Simulation summary

crystal, symmetry, system, functional, remark, result
otherwise H-terminated Si(110), -, "band of the Si-N stretch of NH2 bonded to Si (one mode per cell) at the reacting site after the step NH3(g) → NH2* + H* (at two bonded surface atoms (bare Si and bare Si)), 1.3 nm² cell", r²SCAN+rVV10, the product may have lower forms, harmonic wavenumber 823 1/cm; harmonic frequency with H replaced by D 781 1/cm
zinc-blende GaAs, F-43m, "S on As's site next to Sn on Ga's site, charge 0, atom: S with 3 Ga at 2.36 to 2.37 Å, part of the defect", r²SCAN ΔSCF, "such values missed their lab check, which had only other elements; one k-point can split like atoms by about 0.3 eV", "S 2p BE shift referenced to the sulfur-on-arsenic defect with charge +1 -1.23 eV; initial-state term of ΔEB(S 2p) (reference: S on the As site, defect charge +1) -1.28 eV; final-state contribution to the S 2p core-level shift relative to S on the As site in charge state +1 0.05 eV"
interstitial hydrogen in amorphous indium gallium zinc oxide (In:Ga:Zn = 2:1:2), -, -, HSE06 (relaxed in HSE06) + transition-state theory with r²SCAN prefactors, "a learned potential made the glass; the activation energy is too high, to judge by measurements", "standard deviation over samples of Ea for defect diffusion, charge state +1, T from 100 to 400 °C 0.16 eV"
(101) surface of α-cristobalite SiO2 with 4.9 F/nm², -, "ligand transfer F* + SiHCl(CH3)2 → H* + SiFCl(CH3)2, which hands H to a top Si atom (originally bonded to 3 O and 1 F), 1.63 nm² cell", ωB97M-V//r²SCAN+rVV10, r2SCAN+rVV10 missed its lab check on barriers, "activation barrier relative to the adsorbed state 1.83 eV; ETS − E_separated reactants 1.42 eV; reverse barrier from the adsorbed products 1.89 eV; effective barrier including desorption, defined as the largest rise from any state to a later state 1.83 eV"
Pt2Al3, P-3m1, "free-standing 0.44 nm thick (10-10) film, 4 atomic layers, both faces Al-terminated", PBEsol on rescaled r²SCAN geometries, not checked against measurements, "energy ΔE above the bulk crystal at T = 0 K with Al metal as the reservoir for atoms in excess of stoichiometry 0.639 eV atom⁻¹; excess energy normalised by nominal surface area (T = 0 K, extra atoms referred to aluminum metal) 1.41 J/m2"
HZO (HfZrO4), "Pc, no. 7", "zirconium-site lanthanum next to hafnium-site tungsten, polar orthorhombic phase, Hf and Zr in alternate (001) planes, charge 0, spin 1/2, about C1 symmetry, nucleus: Zr with 7 O at 2.03 to 2.26 Å, 3.46 Å from the atom with the most spin", PBEsol on HSE06 geometries, hardly checked against measurements for such a metal; the isotropic part lacks core polarization, anisotropic component (A∥ − A_iso)/2 of the ⁹¹Zr hyperfine tensor -0.67 MHz
amorphous In-Ga oxide (In:Ga = 1:2), -, "O atom (of a hydroxyl; neighbours Ga at 2.08 Å (which has 5 O), Ga at 2.13 Å (5 O), In at 2.20 Å (6 O); H at 1.000 Å; 1.0 Å from the defect) at interstitial H (charge +1; as a hydroxyl; nearest metals In at 2.5 Å, In at 2.5 Å, In at 2.7 Å, Ga at 2.7 Å and Ga at 2.7 Å)", LAK ΔSCF on r²SCAN geometries, "a learned potential made the glass; without the cell's charged background, about 0.2 eV higher per unit of positive charge", O 1s binding energy relative to the average for oxygen in the defect-free film 1.09 eV
"a 6-atom Mn cluster on TiN(111), with a full layer of F in the places of the next N", -, lowest flat-lying form, r²SCAN+rVV10, an idealized termination, "minimum intra-cluster Mn-Mn bond length 2.71 Å; distance to the nearest surface F atom 2.24 Å; overall charge state of the cluster from Bader charge analysis 1.47 e; sum of the Hirshfeld spin moments of the cluster atoms 0.5 Bohr magnetons; binding energy of the cluster to the surface, relative to the free cluster in the same frozen geometry (positive if bound) 1.98 eV"
zero-bias junction of w-Al0.67Sc0.33N(0001) with Ti-terminated TiN(111) on both sides, -, "8 cation planes thick, ordered alloy with zigzag chains of the rarer cation, rock-salt TiN strained to fit the film, abrupt single-domain model, with W in place of the metal of the electrode's first plane at its top interface, polarized away from the top interface, planes counted from the interface that the polarization points away from", r²SCAN+rVV10, not checked against measurements; the electrode is strained by up to 5.6%; an electrode reconstructed, out-of-plane polar cation–anion displacement in cation layer 7 0.53 Å; out-of-plane polar cation–anion displacement in cation layer 8 0.56 Å
bare Mo(110) surface, -, "band of the rock of CH3 bonded to C (mixed with the bend of CH bonded to two C and three Mo; bend of CH bonded to two C, Mo and Pt; one mode per cell) at the reacting site after the step Pt(MeCp)Me3 → Pt(MeCp)Me2* + Me*, 1.1 nm² cell", rev-vdW-DF2, "not checked against measurements; other bonds also changed, which the equation doesn't show; the product may have lower forms", out-of-plane IR intensity per cell 0.0 km/mol
reaction 3 Hf(N(CH3)2)4(g) + 5 (CH3)2NNH2(g) → Hf3N4(s) + 17 CH3NCH2(g) + 12 H2(g) + NH3(g), -, -, optB88-vdW//rev-vdW-DF2, "this method missed its lab check, putting depositions too far uphill", electronic energy of reaction 9.67 eV; reaction Gibbs energy at 200 °C with all gaseous species at partial pressures of 1 bar -8.45 eV; reaction Gibbs energy at 300 °C with all gaseous species at partial pressures of 1 bar -11.45 eV; reaction Gibbs energy at 400 °C with all gaseous species at partial pressures of 1 bar -14.48 eV
ferroelectric orthorhombic hafnia, -, "oxygen-site carbon next to hafnium-site magnesium, charge +4, at a 4-fold site of O, C1 symmetry, local vibrational mode: the 3rd highest of 4, mostly of atoms other than the defect's C and Mg", RPBE at r²SCAN's lattice, "its lab check passed, but had no case like this", harmonic wavenumber 1050 1/cm